First-principles data

At the PBEsol level, Li5RuO4 (space group C2/m, #12) shows an energy of formation of -1.67 eV per atom.